Li2Mg12ScAlO16 [R-3m, no. 166] was studied in r2SCAN+rVV10, where its magnetic moment per atom equals 0.00 μB per atom.
Within r2SCAN+rVV10, LiY6Al3S14 [P3, no. 143] is found to have a magnetic moment per atom of 0.00 μB per atom.
Within r2SCAN+rVV10, CrSiS3 [P-31m, no. 162] is found to have a magnetic moment per atom of 0.00 μB per atom.
Nb2VO6 [P42/mnm] was studied in r2SCAN meta-GGA, where its magnetic moment per atom equals 0.00 μB per atom.
YBiTiO5 [Pnma, no. 62] was studied in HSE06+D3, where its magnetic moment per atom equals 0.00 μB per atom.
rock salt TlBr [Fm-3m, no. 225] was studied in r2SCAN meta-GGA, where its magnetic moment per atom equals 0.00 μB per atom.
Al2SiTe [I-42d, no. 122] was studied in HSE06+D3, where its magnetic moment per atom equals 0.00 μB per atom.
Lu2O2(O2) [C2/m, no. 12] was studied in r2SCAN meta-GGA, where its magnetic moment per atom equals 0.00 μB per atom.
Within r2SCAN meta-GGA, Hf2BeB3 [Pmm2, no. 25] is found to have a magnetic moment per atom of 0.00 μB per atom.
Within r2SCAN meta-GGA, Li2Ba3Fe4As6 [Immm, no. 71] is found to have a magnetic moment per atom of 0.00 μB per atom.
Within r2SCAN meta-GGA, Y7Cu2P3S5 [P3m1] is found to have a magnetic moment per atom of 0.00 μB per atom.
ordered BaIn2As0.5P1.5 [P3m1, no. 156] was studied in r2SCAN+rVV10, where its magnetic moment per atom equals 0.00 μB per atom.